Compound, Space group, Case, Functional, Remark, E_surf [J m-2]
rhombohedral MgSc2O (11-20), "R3m, rhombohedral", 4.8 Å slab, r2SCAN, -, 1.23
rhombohedral MgCoO3 (0001), "R-3, rhombohedral", 13.5 Å slab, optPBE-vdW, doubtful: it includes the strain energy of another functional's geometry, 1.18
wurtz-stannite Li2CdGeS4 (110), -, 10.2 Å slab, HSE06, -, 0.29
NbMo2Pt, Ama2, "(110) surface, 6.1 Å film", r2SCAN, -, 2.76
AgCu3In, P-1, "(001) surface, 6.1 Å film", PET-OMat-S (machine-learned potential), -, 0.83
tetragonal LaPtBN (100), "P4/nmm, tetragonal", 9.5 Å slab, r2SCAN+SOC, doubtful: it includes the strain energy of another functional's geometry, 1.71
tetragonal Zr5RhZn4 (110), "P4/mmm, tetragonal", 7.0 Å slab, PBEsol, -, 1.84
monoclinic IrSnSe (010), "P21/c, monoclinic", 9.5 Å slab, r2SCAN, -, 1.18
monoclinic Ni4ZnAl (100), "C2/m, monoclinic", 15.3 Å slab, r2SCAN, -, 2.39
MgCdZn2Se4, Cm, "(010) surface, 8.2 Å film", PBEsol, -, 0.39
W4Mo3, R3m, "(11-20) surface, 6.7 Å film", HSE06, doubtful: it includes the strain energy of another functional's geometry, 3.66
orthorhombic CsRbAuP (010), "Ama2, orthorhombic", 15.2 Å slab, PBEsol, -, 0.45
monoclinic Pb4SnS5 (100), "C2/m, monoclinic", 12.0 Å slab, PBEsol, -, 0.43
Ca2PbBr6, P-31m, "(10-11) surface, 9.0 Å film", r2SCAN, -, 0.20
tetragonal YCoRuGe2 (100), "I-4m2, tetragonal", 6.1 Å slab, HSE06, doubtful: it includes the strain energy of another functional's geometry, 2.10
orthorhombic Cs3AgF4 (100), "Immm, orthorhombic", 6.0 Å slab, WC, doubtful: it includes the strain energy of another functional's geometry, 0.40
monoclinic ordered Ba0.5Sr1.5Zn (110), "C2/m, monoclinic", 12.8 Å slab, PBEsol, -, 0.55
Ta2CN, Cmc21, "(110) surface, 12.4 Å film", PBEsol, -, 3.08
tetragonal TiNb (110), "I4/mmm, tetragonal", 4.9 Å slab, vdW-DF2, doubtful: it includes the strain energy of another functional's geometry, 1.64
tetragonal Sc3Ir2Zn (110), "P4/mmm, tetragonal", 4.5 Å slab, r2SCAN+SOC, doubtful: it includes the strain energy of another functional's geometry, 1.54
monoclinic LaBS3 (100), "P21/m, monoclinic", 10.0 Å slab, LDA, doubtful: it includes the strain energy of another functional's geometry, 0.32
tetragonal La3AuZn2 (110), "P4/mmm, tetragonal", 7.9 Å slab, r2SCAN+SOC, doubtful: it includes the strain energy of another functional's geometry, 0.88
orthorhombic ordered Mg0.5Hg0.5Te (100), "Pmn21, orthorhombic", 6.9 Å slab, r2SCAN+rVV10+SOC, doubtful: it includes the strain energy of another functional's geometry, 0.38
Ag2Cu5, R-3m, "(10-11) surface, 11.5 Å film", EAM (force field), -, 1.21